formula	space group	case	theory	result
HfZrC	Pmn2₁	-	r²SCAN	calculated bandgap 0.00 eV
Li₂GaScO₄	P2/m	-	MACE-MPA-0 (machine-learned potential)	average volume per atom 9.8 Å³ per atom
HfTe3	P21/m	-	LDA	density of states N(E) averaged over approximately E_F ± 0.4 eV 0.344 states/eV per atom
KSr3Zn2	P4mm	-	r²SCAN	room-temperature resistivity 47.5 micro-ohm cm
GaAl₃BAs₅	R3m	biaxially strained by -2.25% in the (0001) plane, cell otherwise fixed	PBEsol	energy difference ΔE with respect to the unstrained lattice 12.75 meV/atom; mean in-plane stress σ_∥ (positive = tensile) -4.537 GPa
ordered In₀.₄Al₀.₆P	Imm2	-	PBEsol	E_f -0.43 eV/atom
LiHgN	R3m	-	r²SCAN	average volume per atom 15.4 Å³ per atom
In₆PN₄Sb	P3m1	-	PBEsol	E_f 0.10 eV/atom